PBEsol+D3(BJ) predicts that a (001)-oriented film of AgCa (t ≈ 14 Å, outermost Ag atoms replaced with Au) has a density of states within about 0.2 eV of the Fermi level of 0.602 states/eV per atom.
DFT (PBEsol) predicts that the (010) surface of ReCoP in Pnma (3.8 Å film) has a mean distance to the nearest neighbour of 2.213 Å, a distance between the film's outermost nuclei of 2.454 Å and a shortest distance between two atoms of 2.117 Å.
r2SCAN meta-GGA predicts that ordered Hf0.5Ti1.5N in Amm2, No. 38 has a lattice constant a of 3.088 Å, a lattice constant b of 7.008 Å, a lattice constant c of 7.252 Å, a density of 7.410 g/cm³, a mean distance to the nearest neighbour of 2.104 Å and a shortest distance between two atoms of 2.083 Å.
HSE06@PBE predicts that neutral antisite gold on the silver sublattice (Au_Ag) in AuAgK4Sb2 in C2/m, No. 12 (supercell size: 32 atoms) has a theoretical gap between filled and empty levels of 1.515 eV.